Simulation summary

* tetragonal PbMg8Hg16Cd7S32 [I-42m], (001) slab: DFT-r2SCAN surface energy 0.40 J/m²
* orthorhombic Li2SnSeS2 [Cmc21], (010) slab: DFT-r2SCAN surface energy 0.38 J/m²
* TiAg3 [P4/nmm], (104) surface: DFT-PBEsol surface energy 1.36 J/m²
* monoclinic titanium tritelluride (TiTe3) [P21/m], (001) slab: r2SCAN+D4 surface energy 0.17 J/m²
* rock-salt calcium telluride [Fm-3m], (100) slab: r2SCAN+rVV10 surface energy 0.46 J/m²
* orthorhombic lithium iron nitride (Li3FeN2) [Ibam], (112) slab: DFT-r2SCAN surface energy 1.22 J/m²
* delafossite copper indium oxide [R-3m], (01-12) slab: DFT-r2SCAN surface energy 0.80 J/m²
* tetragonal CuZn2AlSe4 [I-42m], (110) slab: DFT-r2SCAN surface energy 0.47 J/m²
* GaAlAsP [R3m], (10-11) surface: DFT-r2SCAN (remark: may be polar) surface energy 1.09 J/m²
* orthorhombic silver bismuth sulfide (AgBiS2) [Pnma], (101) slab: r2SCAN+rVV10 surface energy 0.48 J/m²
* half-Heusler ScNiSb [F-43m], (100) surface, no spin: DFT-r2SCAN (remark: may be polar) surface energy 1.58 J/m²
* orthorhombic ZrNb2C [Cmmm], (041) slab: r2SCAN+rVV10 surface energy 2.67 J/m²